Simulation summary

| compound | system | theory | remark | adsorption energy (negative if bound) [eV] |
|---|---|---|---|---|
| SiMe3Cl adsorbed on Si(100)-(2×1), with one H on each dimer atom | coverage 0.85 per nm², intact | RPBE-D3//r2SCAN+rVV10 | not checked against measurements | -0.30 |